Simulation summary

SnSi3 (space group P3m1), (11-20) surface, 8.1 Å film, hydrogen-capped by r²SCAN => VBM depth below vacuum 4.9 eV
CuInS2 (space group P3m1), (11-20) surface, 3.9 Å film by PBE+D3(BJ) => VBM depth below vacuum 5.2 eV [observed: CuInS2 (I-42d): ionisation energy = 5.05 eV]
LiC (space group Immm), (100) face, film thickness 9.1 Å by PBE => VBM depth below vacuum 6.0 eV
HfTe2, ultrathin sheet by r²SCAN => VBM depth below vacuum 4.8 eV
W2Mo2S5Te3 (space group Cm), ultrathin sheet, layer count 1 by PBE+D3(BJ) (remark: doubtful) => VBM depth below vacuum 4.9 eV
Li2VAlO4, thin (100)-oriented layer, slab thickness of about 10 Å, indexed in the ordered cell, V atoms nearest the surface replaced with Co by r²SCAN => VBM depth below vacuum 3.9 eV
cotunnite-type CaH2, (010) face, film thickness 3.5 Å by PBE0@PBE => VBM depth below vacuum 6.1 eV
M'-YTaO4, (010) face, film thickness 10.8 Å by LDA => VBM depth below vacuum 7.7 eV